Simulation summary

r2SCAN+U+rVV10 gives (NH₄)₂VOF₄ (Pna2₁) an electrons per atom (filled shells, N 2p) of 4.2, a band centre from the valence band top (filled shells, N 2p) of -8.30 eV, an electrons per atom (filled shells, H 1s) of 0.4, a band centre from the valence band top (filled shells, H 1s) of -8.39 eV, an electrons per atom (filled shells, V 3d) of 2.9 and a band centre from the valence band top (filled shells, V 3d) of -3.40 eV. r2SCAN+rVV10 predicts that CsRbK4Bi2 (P-6m2) has an electrons per atom (filled shells, Bi 6s) of 1.8, a band centre from the valence band top (filled shells, Bi 6s) of -9.14 eV, an electrons per atom (filled shells, Bi 6p) of 4.7 and a band centre from the valence band top (filled shells, Bi 6p) of -0.52 eV. DFT (r2SCAN) predicts that V₅Ga₂Ge (I4/mcm) has an electrons per atom (filled shells, V 3d) of 4.0, a band centre from the Fermi level (filled shells, V 3d) of -1.69 eV, an electrons per atom (filled shells, Ga 4s) of 1.2, a band centre from the Fermi level (filled shells, Ga 4s) of -7.19 eV, an electrons per atom (filled shells, Ga 4p) of 2.5 and a band centre from the Fermi level (filled shells, Ga 4p) of -3.22 eV. DFT (r2SCAN) gives YIn2 (I41/amd) an electrons per atom (filled shells, Y 4d) of 2.2, a band centre from the Fermi level (filled shells, Y 4d) of -1.74 eV, an electrons per atom (filled shells, In 5s) of 1.1, a band centre from the Fermi level (filled shells, In 5s) of -5.35 eV, an electrons per atom (filled shells, In 5p) of 2.0 and a band centre from the Fermi level (filled shells, In 5p) of -2.50 eV. DFT (r2SCAN) gives Sr₃Ca₇Ag₄ (C2/m) an electrons per atom (filled shells, Ag 4d) of 9.9 and a band centre from the Fermi level (filled shells, Ag 4d) of -5.00 eV. DFT (r2SCAN) gives Rh₄CuGe₂ (R3̄m) an electrons per atom (filled shells, Ge 4p) of 2.7 and a band centre from the Fermi level (filled shells, Ge 4p) of -4.26 eV. r2SCAN+rVV10 predicts that C₈H₁₄F₂O₅ (P1̄) has an electrons per atom (filled shells, F 2p) of 5.3 and a band centre from the valence band top (filled shells, F 2p) of -5.09 eV. DFT (r2SCAN) gives HfWSi (Pnma) an electrons per atom (filled shells, Hf 5d) of 3.2, a band centre from the Fermi level (filled shells, Hf 5d) of -2.85 eV, an electrons per atom (filled shells, W 5d) of 5.1, a band centre from the Fermi level (filled shells, W 5d) of -3.01 eV, an electrons per atom (filled shells, Si 3p) of 2.9 and a band centre from the Fermi level (filled shells, Si 3p) of -4.09 eV. DFT (r2SCAN) predicts that YPd₄Ge (Pmma) has an electrons per atom (filled shells, Y 4d) of 1.8, a band centre from the Fermi level (filled shells, Y 4d) of -2.65 eV, an electrons per atom (filled shells, Pd 4d) of 9.3, a band centre from the Fermi level (filled shells, Pd 4d) of -3.20 eV, an electrons per atom (filled shells, Ge 4s) of 1.4 and a band centre from the Fermi level (filled shells, Ge 4s) of -9.33 eV. DFT (r2SCAN) gives Ca₂Pd₆GeB (R3̄m) an electrons per atom (filled shells, B 2p) of 2.5 and a band centre from the Fermi level (filled shells, B 2p) of -4.40 eV. DFT (r2SCAN) predicts that AgCdRhCl₆ (P3̄1c) has an electrons per atom (filled shells, Ag 4d) of 9.9, a band centre from the valence band top (filled shells, Ag 4d) of -1.92 eV, an electrons per atom (filled shells, Cd 4d) of 10, a band centre from the valence band top (filled shells, Cd 4d) of -7.51 eV, an electrons per atom (filled shells, Rh 4d) of 7.6 and a band centre from the valence band top (filled shells, Rh 4d) of -2.15 eV. DFT (r2SCAN) predicts that Sc2CuAg (Fm-3m) has an electrons per atom (filled shells, Sc 3d) of 1.9, a band centre from the Fermi level (filled shells, Sc 3d) of -1.78 eV, an electrons per atom (filled shells, Cu 3d) of 9.7, a band centre from the Fermi level (filled shells, Cu 3d) of -3.16 eV, an electrons per atom (filled shells, Ag 4d) of 9.7 and a band centre from the Fermi level (filled shells, Ag 4d) of -5.59 eV. DFT (r2SCAN) predicts that Gd3ZrO (Pm-3m) has an electrons per atom (filled shells, O 2p) of 4.8 and a band centre from the Fermi level (filled shells, O 2p) of -5.49 eV. r2SCAN+U+rVV10 predicts that KUVCl6 (P-31c) has an electrons per atom (filled shells, V 3d) of 3.6, a band centre from the valence band top (filled shells, V 3d) of -2.23 eV, an electrons per atom (filled shells, Cl 3p) of 5.5 and a band centre from the valence band top (filled shells, Cl 3p) of -4.87 eV. r2SCAN+U predicts that brownmillerite-type Ca₂MnGaO₅ (Pnma) has an electrons per atom (filled shells, Mn 3d) of 4.9, a band centre from the Fermi level (filled shells, Mn 3d) of -4.04 eV, an electrons per atom (filled shells, Ga 4s) of 0.5, a band centre from the Fermi level (filled shells, Ga 4s) of -6.88 eV, an electrons per atom (filled shells, Ga 4p) of 0.8 and a band centre from the Fermi level (filled shells, Ga 4p) of -4.61 eV. r2SCAN+rVV10 predicts that Rb2PdCrS4 (Fddd) has an electrons per atom (filled shells, Rb 4p) of 6.0, a band centre from the valence band top (filled shells, Rb 4p) of -11.02 eV, an electrons per atom (filled shells, Pd 4d) of 9.0, a band centre from the valence band top (filled shells, Pd 4d) of -2.96 eV, an electrons per atom (filled shells, Cr 3d) of 5.1 and a band centre from the valence band top (filled shells, Cr 3d) of -3.29 eV. DFT (r2SCAN) gives Sc₅ZrRh₆ (Cmmm) an electrons per atom (filled shells, Sc 3d) of 1.8, a band centre from the Fermi level (filled shells, Sc 3d) of -2.86 eV, an electrons per atom (filled shells, Zr 4d) of 2.9, a band centre from the Fermi level (filled shells, Zr 4d) of -3.27 eV, an electrons per atom (filled shells, Rh 4d) of 8.4 and a band centre from the Fermi level (filled shells, Rh 4d) of -3.13 eV. r2SCAN+U predicts that Ce₅Ta₂O₁₂ (C2/m) has an electrons per atom (filled shells, Ce 5d) of 1.1, a band centre from the valence band top (filled shells, Ce 5d) of -5.01 eV, an electrons per atom (filled shells, Ce 4f) of 1.2, a band centre from the valence band top (filled shells, Ce 4f) of -0.54 eV, an electrons per atom (filled shells, Ta 5d) of 2.5 and a band centre from the valence band top (filled shells, Ta 5d) of -6.04 eV. DFT (r2SCAN) predicts that Sr3Pd4Ga2 (C2/m) has an electrons per atom (filled shells, Pd 4d) of 9.5, a band centre from the Fermi level (filled shells, Pd 4d) of -3.08 eV, an electrons per atom (filled shells, Ga 4s) of 1.4, a band centre from the Fermi level (filled shells, Ga 4s) of -6.42 eV, an electrons per atom (filled shells, Ga 4p) of 2.5 and a band centre from the Fermi level (filled shells, Ga 4p) of -2.50 eV. r2SCAN+U predicts that Ba2LaWO6 (P21/c) has an electrons per atom (filled shells, Ba 5p) of 5.9, a band centre from the valence band top (filled shells, Ba 5p) of -13.13 eV, an electrons per atom (filled shells, La 5d) of 1.3, a band centre from the valence band top (filled shells, La 5d) of -4.42 eV, an electrons per atom (filled shells, La 4f) of 0.3 and a band centre from the valence band top (filled shells, La 4f) of -3.50 eV. DFT (r2SCAN) gives Ba₃MgZn (Cmcm) an electrons per atom (filled shells, Ba 5p) of 6.0, a band centre from the Fermi level (filled shells, Ba 5p) of -14.37 eV, an electrons per atom (filled shells, Zn 3d) of 10 and a band centre from the Fermi level (filled shells, Zn 3d) of -7.04 eV. r2SCAN+rVV10 predicts that Cs₂HgBrCl₃ (Immm) has an electrons per atom (filled shells, Cl 3p) of 5.7 and a band centre from the valence band top (filled shells, Cl 3p) of -1.83 eV. DFT (r2SCAN) predicts that K₃Au₅Pb (Imma) has an electrons per atom (filled shells, Pb 6p) of 2.9 and a band centre from the Fermi level (filled shells, Pb 6p) of -2.48 eV. DFT (r2SCAN) predicts that V₅Ge₂As (I4/mcm) has an electrons per atom (filled shells, V 3d) of 4.1, a band centre from the Fermi level (filled shells, V 3d) of -2.12 eV, an electrons per atom (filled shells, Ge 4s) of 1.3, a band centre from the Fermi level (filled shells, Ge 4s) of -10.08 eV, an electrons per atom (filled shells, Ge 4p) of 3.1 and a band centre from the Fermi level (filled shells, Ge 4p) of -4.28 eV.